{"compound": "Li14N14UZr6", "space_group": "P-3", "system": "neutral N vacancy defect (Vac_N), N-rich limit", "method": "r2SCAN meta-GGA", "ΔEf [eV]": 4.36}
{"compound": "COZr2", "space_group": "R-3m", "system": "(10-14) facet, slab: large", "method": "RPBE", "Ead of H using RPBE [eV]": -0.28}
{"compound": "Br2I4Sn3", "space_group": "Fdd2", "method": "r2SCAN meta-GGA", "bulk modulus [GPa]": 5}
{"compound": "Na4Li3Ba8AgTe8F8", "space_group": "P-42m", "system": "K on Ba's site", "method": "the study of a defect (r2SCAN+rVV10, against HSE06's band edges, with one trapped carrier's self-interaction removed)", "ΔEf of the defect at midgap under optimal growth conditions for its formation [eV]": -0.31}
{"compound": "AuHg2", "space_group": "P63/mmc", "method": "r2SCAN+rVV10", "net magnetization [μB per atom]": 0.00}
{"compound": "BaCu2O4", "space_group": "I41/a", "method": "r2SCAN+U", "ρ_calc [g/cc]": 5.85, "ΔE vs. competing phases [meV per atom]": 47}
{"compound": "Mo2Tc2Ti3", "space_group": "Cmcm", "system": "(001) facet", "method": "r2SCAN meta-GGA", "work function [eV]": 4.63}
{"compound": "Ag3BF4Te", "space_group": "P213", "method": "r2SCAN+rVV10", "V/N [Å³/atom]": 16.2}